Calculated properties

formula & symmetry & case & lab value & theory & remark & result \\
\hline
ZnI2 & - & sheet & - & DFT (PBEsol) & - & electron affinity χ 4.0 eV \\
Mg$_3$HgS$_3$Te & R3m & - & - & r2SCAN meta-GGA & - & second-order elastic constant C$_{33}$ 88.15 GPa; second-order elastic constant C$_{44}$ 13.81 GPa; Hill-averaged Poisson ratio 0.352; longitudinal acoustic velocity (polycrystalline average) 4.322 km s⁻¹; polycrystalline shear wave velocity 2.064 km s⁻¹; Debye temperature from elastic constants 234.3 K \\
MoNb & R$\bar{3}$m & - & - & PET-OMAD-S (machine-learned potential) & - & volume per atom 17 Å³ per atom \\
Ni$_2$Pd$_2$Ti$_3$P$_4$ & Pm & - & - & HSE06 hybrid DFT & - & theoretical VBM–CBM gap 0.0 eV \\
TlAuCl$_4$ & C2/m & - & - & r2SCAN+rVV10 & - & average electron effective mass 0.94 m0 \\
Al$_4$CuPt$_5$ & P4/mmm & - & - & DFT-LDA & doubtful: it includes the strain energy of another functional's geometry & E$_{form}$ -0.9 eV per atom \\
Ta4SnC2Se & P-6m2 & - & - & RPA@r2SCAN & - & E$_{form}$ -0.6 eV per atom \\
BaF2 & P4/nmm & -1.5% uniaxial strain along [110], other dimensions held & unstrained BaF2 (fluorite, Fm-3m): smallest direct gap 11.0 eV (single crystal, Γ15-Γ1 interband transition, above exciton peak, reflection spectra) & DD-r2SCANH+SOC & - & theoretical smallest direct gap 11.22 eV \\
ordered Sn$_{0.75}$Ge$_{0.25}$Se$_2$ & P$\bar{3}$m1 & - & - & r2SCAN meta-GGA & doubtful: it includes the strain energy of another functional's geometry & E$_{form}$ -0.3 eV per atom \\
Ge3Sc2Se3Te3 & R3m & +2.4% biaxial strain in the (0001) plane & - & r2SCAN+rVV10 & - & density of states N(E) averaged over approximately E$_F$ ± 0.4 eV 0.245 states/eV per atom; strain energy E$_s$ 8.847 meV/atom; mean biaxial stress (tension positive) 2.177 GPa \\
HfZrInAl & P4mm & - & - & r2SCAN meta-GGA & - & E$_{form}$ -0.4 eV per atom \\
WScMg$_2$O$_6$ & R3 & R3 atomic arrangement with 75% mixed pairs & - & r2SCAN meta-GGA & - & density of states N(E) averaged over approximately E$_F$ ± 0.4 eV 0.558 states/eV per atom; energy per atom referenced to the R3-ordered phase with 100% unlike pairs 7.631 meV/atom \\
Pb$_5$GaMn$_6$Zr & P$\bar{6}$m2 & - & - & DFT-LDA & not the ground state & net magnetic moment μ 1.0 μ_B/atom \\
IrLaSbO$_6$ & P312 & - & - & DFT (PBEsol) & - & density of states N(E) averaged over approximately E$_F$ ± 0.4 eV 0.482 states/eV per atom; spin polarization near the Fermi level -39.40 %; largest local spin magnetic moment μ$_{spin}$ 0.619 μB \\
Cs2AuRhF6 & Fm-3m & on the lattice of Cs2AgRhF6 & - & r2SCAN meta-GGA & - & photon energy at which the absorption coefficient reaches 10 μm⁻¹ 1.943 eV; reflectance (589 nm) 25.71 %; real part of the complex refractive index at 589 nm 2.664; 589 nm extinction coefficient 0.958; real part of the complex refractive index at 193 nm 1.861; 193 nm extinction coefficient 0.585 \\
Li2MnAlO4 & Pmn21 & - & - & rSCAN & - & volume per atom 10 Å³ per atom \\